At the AM05 level, the (110) surface of PdAu4Ag4 in I4/mmm (12.2 Å film) shows an electronic DOS in a window of about ±0.2 eV centered on the Fermi energy of 0.255 states/eV per atom. According to rVV10, a 2D sheet of monoclinic NbPtS2Se2 in #6 (3 layers) has a cleaving energy of 0.52 J/m2. At the DFT (r2SCAN) level, double perovskite La2NiTiO6 (remark: doubtful) shows an electron band mass of 1.28 mₑ. At the vdW-DF-cx level, a neutral Na(Tl) center in cubic Fr2NaTlCl6 in #225 (40-atom cell) (remark: doubtful: the cell's symmetry or starting geometry may have kept it from a lower structure) shows a net μ_spin per cell of 1.986 Bohr magnetons and a maximum spin magnetic moment on a single atom of 0.189 Bohr magnetons. According to r²SCAN+SOC, the (110) surface of AuInSn in F-43m (11.7 Å film) (remark: doubtful: it includes the strain energy of another functional's geometry) has an E_surf of 0.58 J/m2. According to optPBE-vdW, tetragonal TaVCr2W2Mo2 in #115 (remark: doubtful: it includes the strain energy of another functional's geometry) has a TaVW4Mo2–TaVCr4Mo2 mixing energy (P-4m2 endmembers as reference) of 35.17 meV atom⁻¹. According to SG4, orthorhombic Zr2NbCo4Ge4 in #44 has an electronic DOS in a window of about ±0.4 eV centered on the Fermi energy of 0.717 states/eV per atom. According to DFT-LDA, a neutral Zr-on-Ga antisite in Zr4GaSnC2 in P-6m2 (32-atom cell, from the pure elements) (remark: doubtful: it includes the strain energy of another functional's geometry) has a defect formation energy of 1.61 eV. At the DFT (PBEsol) level, monoclinic In5As2Sb3 in #12 shows an electronic DOS in a window of about ±0.4 eV centered on the Fermi energy of 0.496 states/eV per atom. According to PET-MAD-S 1.6 (machine-learned potential), a (110)-oriented half-Heusler HfPtPb surface in #216 (4.5 Å film) has an E_surf of 1.44 J/m2. At the DFT (PBEsol) level, a (10-11)-oriented trigonal Sn3As2S6 surface in #147 (4.4 Å film) shows an E_surf of 0.21 J/m2. At the r²SCAN-L level, Be2Y2SiO7 in P-421m shows a calculated E_g^dir of 5.554 eV.